## RhMnSrGe<sub>2</sub> (space group No. 119), (1 0 0) surface, 6.2 Å slab
hybrid DFT (HSE06) results
density of states within about 0.2 eV of the Fermi level: 0.334 states/eV per atom
spin polarisation near the Fermi level: -4.53 %
largest spin moment on one atom: 4.008 μB

## RhAsS (space group No. 31), (1 0 0) surface, 9.1 Å slab
SOGGA results
remark: doubtful: it includes the strain energy of another functional's geometry
surface energy: 1.63 J/m²

## La<sub>8</sub>GeTe<sub>4</sub>S<sub>3</sub> (space group No. 166), neutral lanthanum vacancy defect (Vac<sub>La</sub>) (next to 3 S and 3 Te), 32-atom simulation cell, with respect to the elemental phases
PET-OMat-S (machine-learned potential) results
defect formation energy: 2.07 eV

## Pt<sub>5</sub>ZrAs (space group No. 123), neutral platinum self-interstitial (Pt<sub>i</sub>), supercell of 28 atoms
rVV10 results
density of states within about 0.4 eV of the Fermi level: 0.420 states/eV per atom

## CoLa<sub>3</sub> (space group No. 62), (1 0 0) surface, 10.4 Å slab
DFT (r2SCAN) results
density of states within about 0.2 eV of the Fermi level: 1.183 states/eV per atom

## niobium diarsenide (space group No. 12), (1 0 0) surface, 12.2 Å slab
hybrid DFT (HSE06) results
remark: doubtful
work function: 4.89 eV

## Zn<sub>2</sub>Cd<sub>4</sub>S<sub>5</sub>Te (space group No. 156), neutral cadmium antisite on the zinc site (Cd<sub>Zn</sub>) (next to 4 S), supercell of 36 atoms
DSH results
theoretical widest gap near the Fermi level: 1.562 eV
theoretical gap between filled and empty levels: 1.562 eV

## AuZr<sub>4</sub>C<sub>2</sub>As (space group No. 187), tantalum on the zirconium site (Ta<sub>Zr</sub>) (site 2 of 2), 1 of 16 replaced
SCAN+rVV10 results
remark: doubtful: it includes the strain energy of another functional's geometry
substitution energy: 0.92 eV